First-principles data

| compound | case | functional | remark | result |
|---|---|---|---|---|
| CH3CH2O adsorbed on the MeCp-precovered Ru(0001) surface (1.9 MeCp/nm²) | lateral cell area: 1.59 nm² | r²SCAN+rVV10//rev-vdW-DF2 | the same calculation in rev-vdW-DF2 missed its lab check on clean surfaces | E_form (ref. CH4(g), H2O(g), H2(g)) 0.85 eV |
| CH3CHOH adsorbed on the MeCp-precovered Rh(111) surface (1.9 MeCp/nm²) | lateral cell area: 1.57 nm² | r²SCAN+rVV10//rev-vdW-DF2 | the same calculation in rev-vdW-DF2 missed its lab check on clean surfaces; the slab's lower magnetic state isn't used | E_form (ref. CH4(g), H2O(g), H2(g)) 1.47 eV |
| SiH3SiHSiH3 on NiSi(111) with mixed Ni/Si termination and an iPr-amd precoverage of 1.3 per nm² | 1.54 nm² cell, iPr-amd: N,N'-diisopropylacetamidinate | optB88-vdW//rev-vdW-DF2 | the same calculation in rev-vdW-DF2 missed its lab check on clean surfaces; an adsorbed state may be short-lived | formation energy ΔEf with respect to gaseous SiH4 and H2 -1.01 eV |
| Pt(CH2)(CH3)(CO)2/Pt(111) | - | rev-vdW-DF2 | this method missed its lab check; a bond is so stretched that an adsorbate may be little more than its pieces; a ligand is bound by another atom than usual | formation energy relative to Pt(s), CH4(g), H2O(g) and H2(g) 3.69 eV |
| N on O's site near the interface of amorphous Al2O3 on amorphous InGa3Zn2O8 | 0.2 Å into the amorphous InGa3Zn2O8 from interface 1, at a site bonded to 1 Al + 1 Ga + 1 Zn, Fermi level at the VBM of amorphous InGa3Zn2O8, against N2 molecules and O2 molecules | HISS | one site in one model; includes a wider rearrangement of the stack; not converged with the cell's size; not checked against measurements | defect formation energy E_f for q = +4 -5.03 eV; defect formation energy E_f for q = +2 -0.90 eV |
| Zr(C2H5)F3/D0_23-ZrAl3(110) (Al-terminated) | - | r²SCAN+rVV10//rev-vdW-DF2 | the same calculation in rev-vdW-DF2 missed its lab check | formation energy relative to Zr(s), CH4(g), HF(g) and H2(g) -5.98 eV |
| Al(Me-amd) adsorbed on Cu(111) | Me-amd: N,N'-dimethylacetamidinate | optB88-vdW//rev-vdW-DF2 | the same calculation in rev-vdW-DF2 missed its lab check | formation energy relative to Al(s), CH4(g), NH3(g) and H2(g) 2.28 eV |
| C vacancy near the interface of a SiO2 layer on 4H-SiC(11-20) | 2.3 Å into the 4H-SiC from interface 1, at a site bonded to 4 Si, Fermi level at the VBM of 4H-SiC, against graphite | HISS | one site in one model; the carrier is trapped on other atoms nearby; involves a charge that breaks a bond of the interface's own; not checked against measurements | defect formation energy E_f for q = +1 1.66 eV; defect formation energy E_f for q = 0 3.36 eV |
| HfH(NH)F adsorbed on Hf/N-terminated HfN(100) | - | RPBE//rev-vdW-DF2 | the same calculation in rev-vdW-DF2 missed its lab check | formation energy relative to Hf(s), HF(g), NH3(g) and H2(g) -3.38 eV |
| interstitial H near the interface of Al2O3 on cation-terminated In0.5Ga0.5As(001) | 4.3 Å into the In0.5Ga0.5As from interface 1, the upper cation-terminated (001) face of In0.5Ga0.5As against Al2O3, bonded to 1 As at charge +1, bonded to 1 Ga at charge -1, Fermi level at the VBM of In0.5Ga0.5As, against H2 molecules | DFT-HSE06 | one site in one model; its depth differs with its charge; not checked against measurements | defect formation energy E_f for q = +1 0.64 eV |
| HfCp2Cl adsorbed on Si-terminated HfSi(210) (axes b < c < a) | - | rev-vdW-DF2 | this method missed its lab check | formation energy relative to Hf(s), CH4(g), HCl(g) and H2(g) 6.57 eV |
| SiH3SiH2SiH2 adsorbed on Si-terminated tetragonal WSi2(112) precovered with 18.5 W per nm² | 1.24 nm² cell | optB88-vdW//rev-vdW-DF2 | the same calculation in rev-vdW-DF2 missed its lab check on clean surfaces; an adsorbate has partly split; an adsorbed state may be short-lived; the layer is metastable | formation energy ΔEf with respect to gaseous SiH4 and H2 -5.51 eV; change in adsorption energy relative to the clean surface (positive = weaker binding) -4.42 eV |
| O(ads) on Mo(321) predosed with I to 6.3 atoms per nm² | lateral cell area: 1.11 nm² | optB88-vdW//rev-vdW-DF2 | the same calculation in rev-vdW-DF2 missed its lab check on clean surfaces | formation energy ΔEf with respect to gaseous H2O and H2 -1.38 eV; change in adsorption energy relative to the clean surface (positive = weaker binding) 0.50 eV |
| interstitial H in amorphous In-Si-O with an In/Si atomic ratio of 14/1 | site average, EF at the conduction-band edge, referenced to ½H2 | DFT-HSE06 | a learned potential made the glass; not checked against measurements | E^f (q = +1) -1.26 eV; ΔEf for q = -1, considering only hydridic H for q = -1 1.59 eV |
| AlH3Cl adsorbed on Al/Cu-terminated θ-CuAl2(101) | - | RPBE//rev-vdW-DF2 | the same calculation in rev-vdW-DF2 missed its lab check; some starts fell apart, so it may be short-lived | ΔEf (vs. Al(s), HCl(g), H2(g)) -0.90 eV |
| Ir(cod)Cp adsorbed on Ir(211) precovered with 7.7 CO per nm² | 1.82 nm² cell, cod: 1,5-cyclooctadiene | rev-vdW-DF2 | this method missed its lab check on clean surfaces | formation energy (against Ir(cod)Cp(g)) -1.68 eV |
| a Si vacancy near the interface of Si3N4 on Si(001) | 3.8 Å into the Si from interface 1, at a site bonded to 4 Si, Fermi level at the VBM of Si, against Si | DFT-HSE06 | one site in one model; includes a wider rearrangement of the stack; not checked against measurements | defect formation energy E_f for q = +2 2.77 eV |
| SiH2CH3 adsorbed on Ni-terminated δ-Ni2Si(100) (axes b < a < c) precovered with 5.7 CO per nm² | 1.05 nm² cell | rev-vdW-DF2 | this method missed its lab check on clean surfaces; the layer rearranges into a higher form than its reference, and a lower one may exist | E_form (ref. CH4(g), SiH4(g), H2(g)) -0.94 eV; change in adsorption energy relative to the clean surface (positive = weaker binding) 0.81 eV |
| H at an interstitial site of a-InGaSnZnO (In:Ga:Sn:Zn = 2:1:1:2) | site average, EF at the conduction-band edge, referenced to ½H2 | DD-PBE0 | a learned potential made the glass; not checked against measurements; some of its traps are shallow in r2SCAN, and may ionise in a larger cell | E^f (q = -1) 0.48 eV |
| an O vacancy near the interface of amorphous La2O3 on amorphous HfO2 | 0.4 Å into the amorphous HfO2 from interface 2, at a site bonded to 3 Hf + 1 La, Fermi level at the VBM of amorphous La2O3, against O2 molecules | DFT-r2SCAN | one site in one model; not checked against measurements | defect formation energy E_f for q = 0 6.70 eV; defect formation energy E_f for q = -1 10.09 eV |
| atomic H adsorbed on Al/Ir-terminated IrAl(110) precovered with 2.9 PF3 per nm² | 1.02 nm² cell | optB88-vdW//rev-vdW-DF2 | the same calculation in rev-vdW-DF2 missed its lab check on clean surfaces | formation energy relative to H2(g) -0.63 eV; change in adsorption energy relative to the clean surface (positive = weaker binding) -0.05 eV |
| arsenic vacancy near the interface between Al2O3 and Ga-terminated GaAs(001) | 1.7 Å into the GaAs from interface 1, the upper cation-terminated (001) face of GaAs against Al2O3, at a site bonded to 4 Ga, Fermi level at the VBM of GaAs, against grey As | DFT-r2SCAN | one site in one model; includes a wider rearrangement of the stack; not converged with the cell's size; not checked against measurements | defect formation energy E_f for q = -1 3.75 eV |
| substitutional Cl on the O site in amorphous In-Zn-O (In:Zn = 1:5) | in place of an O atom that had three In neighbors at 2.04, 2.08 and 2.13 Å, Fermi level at the bottom of the conduction band, with 1/2 Cl2 and 1/2 O2 as references | DFT-HSE06 | a learned potential made the glass; not checked against measurements; one site in one model | E^f (q = +1) 1.01 eV |
| Al/Ru-terminated RuAl(110) with adsorbed CHCCHCC | - | RPBE//rev-vdW-DF2 | the same calculation in rev-vdW-DF2 missed its lab check | formation energy ΔEf with respect to gaseous CH4 and H2 7.50 eV |